Calculated properties

According to r2SCAN+rVV10, the reaction HfCl4 → HfCl3* + Cl* on ruthenium (0001) with 100% of its fcc hollows filled by adsorbed H (supercell area of 1.01 nm²) has a transition-state Bader charge of the reacting Ru atom of 0.24 e, a transition-state Bader charge of the reacting Hf atom of 2.30 e and a transition-state Bader charge of the reacting Cl atom of -0.51 e.